DFT results

crystal, space group, case, functional, remark, result
Lu₄Ru₇Ge₆, Im3̄m, r2SCAN-relaxed structure, HSE06 + Boltzmann transport with a constant mean free path, the same calculation in r2SCAN missed its lab check; the mean Hall coefficient's sign depends on the scattering that is assumed, apparent carrier density from the size of the mean Hall coefficient at 295 K 0.840 ×10²² cm⁻³; Hall mobility at 295 K per nm of mean free path 3.05 cm²/(V s)
ScNiSn, Pnma, "r2SCAN structure, axes b < a < c", PBEsol + Boltzmann transport with a constant mean free path, the same calculation in r2SCAN missed its lab check; so anisotropic that a polycrystal's value can lie far from the mean, apparent carrier density from the size of the mean Hall coefficient at 295 K 1.85 ×10²² cm⁻³; Hall mobility at 295 K per nm of mean free path 1.94 cm²/(V s)
half-Heusler MgPtSb, -, r2SCAN-relaxed structure, HSE06 + Boltzmann transport with a constant mean free path, the same calculation in r2SCAN missed its lab check, apparent carrier density from the size of the mean Hall coefficient at 295 K 2.57 ×10²² cm⁻³; Hall mobility at 295 K per nm of mean free path 2.12 cm²/(V s)
AlB2-type ZrB₂, -, r2SCAN-relaxed structure, r²SCAN + Boltzmann transport with a constant mean free path, this method missed its lab check, apparent carrier density from the size of the mean Hall coefficient at 295 K 0.371 ×10²² cm⁻³; Hall mobility at 295 K per nm of mean free path 7.34 cm²/(V s)
Ni2TaAl, Fm-3m, r2SCAN structure, HSE06 + Boltzmann transport with a constant mean free path, the same calculation in r2SCAN missed its lab check; the lattice has imaginary phonons at 295 K in one or more functionals, apparent carrier density from the size of the mean Hall coefficient at 295 K 1.95 ×10²² cm⁻³; Hall mobility at 295 K per nm of mean free path 2.43 cm²/(V s)
TiIrSi, Pnma, "r2SCAN-relaxed structure, b < a < c", HSE06 + Boltzmann transport with a constant mean free path, the same calculation in r2SCAN missed its lab check, apparent carrier density from the size of the mean Hall coefficient at 295 K 8.48 ×10²² cm⁻³; Hall mobility at 295 K per nm of mean free path 0.403 cm²/(V s)
theta-CuGa₂, -, r2SCAN-relaxed structure, HSE06 + Boltzmann transport with a constant mean free path, the same calculation in r2SCAN missed its lab check, apparent carrier density from the size of the mean Hall coefficient at 295 K 59.7 ×10²² cm⁻³; Hall mobility at 295 K per nm of mean free path 0.104 cm²/(V s)
half-Heusler MgCuSb, F-43m, r2SCAN structure, r²SCAN + Boltzmann transport with a constant mean free path, "this method missed its lab check; the bands' parts of the mean Hall coefficient nearly cancel, so unequal scattering could change even its sign", apparent carrier density from the size of the mean Hall coefficient at 295 K 1.45 ×10²² cm⁻³; Hall mobility at 295 K per nm of mean free path 0.706 cm²/(V s)
LaRh₃, R3̄m, r2SCAN-relaxed structure, r²SCAN + SOC + Boltzmann transport with a constant mean free path, the same calculation in r2SCAN missed its lab check, apparent carrier density from the size of the mean Hall coefficient at 295 K 14.6 ×10²² cm⁻³; Hall mobility at 295 K per nm of mean free path 0.338 cm²/(V s)
Ta₃Sn, Pm3̄n, r2SCAN-relaxed structure, LAK + Boltzmann transport with a constant mean free path, the same calculation in r2SCAN missed its lab check, apparent carrier density from the size of the mean Hall coefficient at 295 K 1.78 ×10²² cm⁻³; Hall mobility at 295 K per nm of mean free path 3.00 cm²/(V s)
La₃Ni₄Si₄, Immm, "r2SCAN-relaxed structure, a < b < c", HSE06 + Boltzmann transport with a constant mean free path, the same calculation in r2SCAN missed its lab check, apparent carrier density from the size of the mean Hall coefficient at 295 K 2.62 ×10²² cm⁻³; Hall mobility at 295 K per nm of mean free path 1.44 cm²/(V s)
Lu₅Si₃C, P6₃/mcm, r2SCAN-relaxed structure, r²SCAN + SOC + Boltzmann transport with a constant mean free path, the same calculation in r2SCAN missed its lab check; so anisotropic that a polycrystal's value can lie far from the mean, apparent carrier density from the size of the mean Hall coefficient at 295 K 1.15 ×10²² cm⁻³; Hall mobility at 295 K per nm of mean free path 1.98 cm²/(V s)
Li2MgTl, Fm-3m, r2SCAN structure, r²SCAN + Boltzmann transport with a constant mean free path, this method missed its lab check, apparent carrier density from the size of the mean Hall coefficient at 295 K 7.12 ×10²² cm⁻³; Hall mobility at 295 K per nm of mean free path 0.760 cm²/(V s)
Mg₄Rh₇As₆, Im3̄m, r2SCAN-relaxed structure, r²SCAN + SOC + Boltzmann transport with a constant mean free path, the same calculation in r2SCAN missed its lab check, apparent carrier density from the size of the mean Hall coefficient at 295 K 1.28 ×10²² cm⁻³; Hall mobility at 295 K per nm of mean free path 1.67 cm²/(V s)
MnP-type WP, Pnma, "r2SCAN-relaxed structure, b < a < c", HSE06 + Boltzmann transport with a constant mean free path, the same calculation in r2SCAN missed its lab check; so anisotropic that a polycrystal's value can lie far from the mean, apparent carrier density from the size of the mean Hall coefficient at 295 K 2.90 ×10²² cm⁻³; Hall mobility at 295 K per nm of mean free path 1.16 cm²/(V s)
LiAg₂Al, Fm3̄m, r2SCAN-relaxed structure, r²SCAN + SOC + Boltzmann transport with a constant mean free path, the same calculation in r2SCAN missed its lab check, apparent carrier density from the size of the mean Hall coefficient at 295 K 10.5 ×10²² cm⁻³; Hall mobility at 295 K per nm of mean free path 0.673 cm²/(V s)
Nb₃Te, Pm3̄n, r2SCAN-relaxed structure, PBEsol + Boltzmann transport with a constant mean free path, the same calculation in r2SCAN missed its lab check, apparent carrier density from the size of the mean Hall coefficient at 295 K 2.32 ×10²² cm⁻³; Hall mobility at 295 K per nm of mean free path 2.16 cm²/(V s)
Ni₂AuSn₄, R3̄m, r2SCAN-relaxed structure, LAK + Boltzmann transport with a constant mean free path, the same calculation in r2SCAN missed its lab check; the mean Hall coefficient's sign depends on the scattering that is assumed; so anisotropic that a polycrystal's value can lie far from the mean, apparent carrier density from the size of the mean Hall coefficient at 295 K 22.5 ×10²² cm⁻³; Hall mobility at 295 K per nm of mean free path 0.196 cm²/(V s)
Lu₇Te, Cmcm, "r2SCAN-relaxed structure, a < b < c", r²SCAN + SOC + Boltzmann transport with a constant mean free path, "the same calculation in r2SCAN missed its lab check; a lower, magnetic state may exist; so anisotropic that a polycrystal's value can lie far from the mean", apparent carrier density from the size of the mean Hall coefficient at 295 K 0.863 ×10²² cm⁻³; Hall mobility at 295 K per nm of mean free path 2.55 cm²/(V s)
YNi₄B, P6/mmm, r2SCAN-relaxed structure, r²SCAN + Boltzmann transport with a constant mean free path, "this method missed its lab check; the bands' parts of the mean Hall coefficient nearly cancel, so unequal scattering could change even its sign; so anisotropic that a polycrystal's value can lie far from the mean", apparent carrier density from the size of the mean Hall coefficient at 295 K 19.1 ×10²² cm⁻³; Hall mobility at 295 K per nm of mean free path 0.206 cm²/(V s)
CsCl-type RhBe, -, r2SCAN-relaxed structure, r²SCAN + Boltzmann transport with a constant mean free path, this method missed its lab check, apparent carrier density from the size of the mean Hall coefficient at 295 K 4.43 ×10²² cm⁻³; Hall mobility at 295 K per nm of mean free path 2.57 cm²/(V s)
Li₃Al₂, R3̄m, r2SCAN-relaxed structure, HSE06 + Boltzmann transport with a constant mean free path, the same calculation in r2SCAN missed its lab check, apparent carrier density from the size of the mean Hall coefficient at 295 K 1.60 ×10²² cm⁻³; Hall mobility at 295 K per nm of mean free path 2.28 cm²/(V s)
YNiSn, Pnma, "r2SCAN-relaxed structure, b < a < c", r²SCAN + Boltzmann transport with a constant mean free path, this method missed its lab check; so anisotropic that a polycrystal's value can lie far from the mean, apparent carrier density from the size of the mean Hall coefficient at 295 K 2.43 ×10²² cm⁻³; Hall mobility at 295 K per nm of mean free path 1.46 cm²/(V s)
Nb₅N₆, P6₃/mcm, r2SCAN-relaxed structure, HSE06 + Boltzmann transport with a constant mean free path, the same calculation in r2SCAN missed its lab check, apparent carrier density from the size of the mean Hall coefficient at 295 K 1.94 ×10²² cm⁻³; Hall mobility at 295 K per nm of mean free path 1.73 cm²/(V s)
Na₃B₂₀, Cmmm, "structure optimized with r2SCAN, axes chosen so that b > a > c", LAK + Boltzmann transport with a constant mean free path, the same calculation in r2SCAN missed its lab check; so anisotropic that a polycrystal's value can lie far from the mean, apparent carrier density from the size of the mean Hall coefficient at 295 K 0.431 ×10²² cm⁻³; Hall mobility at 295 K per nm of mean free path 3.92 cm²/(V s)
L12 MgAg₃, -, r2SCAN-relaxed structure, r²SCAN + SOC + Boltzmann transport with a constant mean free path, the same calculation in r2SCAN missed its lab check, apparent carrier density from the size of the mean Hall coefficient at 295 K 19.6 ×10²² cm⁻³; Hall mobility at 295 K per nm of mean free path 0.369 cm²/(V s)
β-ZrNiH, Cmcm, "relaxed using the r2SCAN functional, a the shortest axis and b the longest", r²SCAN + Boltzmann transport with a constant mean free path, "this method missed its lab check; the bands' parts of the mean Hall coefficient nearly cancel, so unequal scattering could change even its sign; so anisotropic that a polycrystal's value can lie far from the mean", apparent carrier density from the size of the mean Hall coefficient at 295 K 9.88 ×10²² cm⁻³; Hall mobility at 295 K per nm of mean free path 0.595 cm²/(V s)
Lu₃Ni₇B₂, P6₃/mmc, r2SCAN-relaxed structure, PBEsol + Boltzmann transport with a constant mean free path, the same calculation in r2SCAN missed its lab check, apparent carrier density from the size of the mean Hall coefficient at 295 K 1.89 ×10²² cm⁻³; Hall mobility at 295 K per nm of mean free path 1.79 cm²/(V s)
K₂SnBi, Pbcm, "structure optimized with r2SCAN, axes chosen so that b > a > c", r²SCAN + Boltzmann transport with a constant mean free path, "this method missed its lab check; without dispersion, so weakly bound layers or chains may lie too far apart; so anisotropic that a polycrystal's value can lie far from the mean; numerically unsure, as it hardly conducts in one direction", apparent carrier density from the size of the mean Hall coefficient at 295 K 0.0337 ×10²² cm⁻³
Ni6Si2B, P-62m, r2SCAN structure, PBEsol + Boltzmann transport with a constant mean free path, the same calculation in r2SCAN missed its lab check; so anisotropic that a polycrystal's value can lie far from the mean, apparent carrier density from the size of the mean Hall coefficient at 295 K 8.62 ×10²² cm⁻³; Hall mobility at 295 K per nm of mean free path 0.640 cm²/(V s)
L12 Pt₃In, Pm3̄m, r2SCAN-relaxed structure, LAK + Boltzmann transport with a constant mean free path, the same calculation in r2SCAN missed its lab check, apparent carrier density from the size of the mean Hall coefficient at 295 K 2.35 ×10²² cm⁻³; Hall mobility at 295 K per nm of mean free path 2.71 cm²/(V s)
Ca₃Ni₄Ga₄, I4̄3m, r2SCAN-relaxed structure, PBEsol + Boltzmann transport with a constant mean free path, the same calculation in r2SCAN missed its lab check, apparent carrier density from the size of the mean Hall coefficient at 295 K 1.63 ×10²² cm⁻³; Hall mobility at 295 K per nm of mean free path 1.69 cm²/(V s)